HSE06 run on monoclinic hafnia [P2_1/c], Ca_Hf–F_i complex, μ_tot(q = -2) = 1 μB, μ_tot(q = -3) = 0 μB, q = -3 in a metastable atomic configuration (remark: one charge is never the lowest (negative U); the host also self-traps holes; such values missed their lab check) finished: photoluminescence linewidth at 0 K for recombination of a valence-band hole with the defect in charge state -3 = 0.52 eV
DD-r2SCAN run on rutile germania, N_O, μ_tot(q = +5) = 0 μB, μ_tot(q = +4) = 1 μB, q = +5 in a metastable atomic configuration (remark: it has rearranged away from the named sites; the same atoms are lower as another defect; an unsure charge correction; such values missed their lab check) finished: PL FWHM (0 K, electron capture, initial charge +5) = 0.69 eV
HSE06 run on alpha-aluminum oxide [R-3c], Cu_Al, net spin moment: 1 μB for charge -1, 0 μB for charge -2 (remark: such values missed their lab check) finished: PL FWHM (0 K, electron capture, initial charge -1) = 0.62 eV, photoluminescence linewidth at 0 K for recombination of a valence-band hole with the defect in charge state -2 = 0.61 eV